Simulation summary

At the harmonic transition-state theory on optB88-vdW//rev-vdW-DF2 level, the reaction Rh(EtCp)(CO)2* → Rh(CO)2* + (EtCp)* on Rh(111) (remark: the same calculation in rev-vdW-DF2 missed its lab check on barriers; a ligand is bound by another atom than usual; it probably has a faster way to split; DFT didn't follow the whole path) shows a log10 of the site-normalized backward rate constant in s⁻¹ at unit coverages, 300 °C of 5.7. According to LAK on r²SCAN geometries, a Zn atom (bonded to 4 O; 3.92 Å from the defect) at an O vacancy holding one H (charge -1; as H on metal; the missing O was bonded to 2 In and 1 Zn; nearest metals In at 1.4 Å, In at 2.0 Å, Zn at 3.1 Å, Zn at 3.2 Å and In at 3.7 Å) in indium zinc oxide (amorphous, 2 In per 1 Zn) (remark: such values missed their lab check; a learned potential made the glass; metals trap two of the electrons, and in HSE06 such forms are almost never as stable as charge +1; includes a lasting rearrangement of the glass) has a C_Q (e²qQ/h) of ⁶⁷Zn of -19.4 MHz. According to LAK on r²SCAN geometries, an O atom (bonded to 3 Ga; 3.56 Å from the defect) at interstitial H (charge -1; as H on metal; nearest metals Ga at 1.5 Å, Ga at 2.8 Å, Ga at 3.0 Å, Ga at 3.3 Å and In at 3.4 Å) in indium gallium oxide (amorphous, 1 In per 2 Ga) (remark: such values missed their lab check; a learned potential made the glass; usually not the lowest form at this charge) has a C_Q(¹⁷O) of 5.62 MHz. At the RPBE ΔSCF on r²SCAN+rVV10 geometries level, a surface Ta atom (bonded to 10 Ta, and to 3 O of the adsorbate; 0.3 Å above the adsorbate-free surface's top heavy atom) beside reacted RuO4 (split into ORu (on Ta) and 3 × O (on Ta)) on bare Ta(110) (coverage 0.81 per nm²) (remark: its lab check passed, but had no case like this; other products may be lower) shows an E$_B$(Ta 4f7/2) (E$_F$ = 0, calibrated to one experimental line) of 23.26 eV and a Ta 4f7/2 relative binding energy (substrate line set to zero) of 1.70 eV.